Calculated properties

At the M06-SX level, a neutral phosphorus-on-arsenic antisite (P_As) (site 3 of 4) in In7PAs4Sb2 (P1, #1) (28-atom cell) shows a calculated largest spacing between adjacent energy levels near the Fermi level of 0.225 eV and a calculated energy of the lowest unoccupied state relative to the highest occupied state of 0.225 eV.
According to HSE, Mo3Te4 (R-3) has a calculated largest spacing between adjacent energy levels near the Fermi level of 0.952 eV. Measurements on Mo3Te4 (R-3) find a band gap of 0 eV (hR15, a metal, no gap).
At the HSE level, zinc-blende aluminum monophosphide shows a calculated largest spacing between adjacent energy levels near the Fermi level of 2.356 eV and a calculated energy of the lowest unoccupied state relative to the highest occupied state of 2.356 eV. As measured, it has a band gap of 2.52 eV.
According to r²SCAN, tungsten-site niobium (Nb_W) in a sheet of WMoSSe3 (1 in 6) has a calculated largest spacing between adjacent energy levels near the Fermi level of 1.546 eV and a calculated energy of the lowest unoccupied state relative to the highest occupied state of 0.000 eV.